formula & symmetry & case & theory & remark & surface energy [J/m2] \\
\hline
Sc4Zr9S24(111) surface & C2/m & - & r²SCAN+rVV10 & may be polar & 0.6 \\
LuCuSe2(201) surface & C2/m & - & r2SCAN & - & 0.4 \\
Nb2Ga2GeSi & Amm2 & (113) surface & r2SCAN & - & 1.6 \\
NiIrAs2Se2(100) surface & Pc & - & r2SCAN & - & 0.6 \\
yttrium sulfide fluoride(221) surface & P213 & - & r²SCAN+rVV10 & - & 0.9 \\
Co2Be3Si & P4mm & (110) surface & r2SCAN & - & 2.0 \\
PbLu2Se4(102) surface & Pnma & - & r²SCAN+rVV10 & - & 0.8 \\
CsNbTe2(10-10) surface & P63/mmc & - & r2SCAN & - & 0.2 \\
La2Zn3Cl12(010) surface & C2/c & - & r²SCAN+rVV10 & - & 0.3 \\
Sr9Ti6O20(O2) & P2/m & (010) surface & r²SCAN+U & - & 0.4 \\
SrCa2Sn3Te6 & P-3m1 & (0001) surface & r²SCAN+rVV10 & - & 0.4 \\
FeTaSb7(BF4)7F36(10-1) surface & Pm & - & r²SCAN+rVV10 & - & 0.2 \\
HfTi2Ni2(112) surface & C2/m & non-spin-polarized & r2SCAN & - & 1.9 \\
InAl2Sb3(101) surface & Cc & - & r²SCAN+rVV10 & - & 0.7 \\
Mg6Zn5In2Sb2O18F2(101) surface & I-4 & - & r2SCAN & may be polar & 1.5 \\
SrLa2BeN3(110) surface & P4/mmm & - & PBEsol & - & 0.6 \\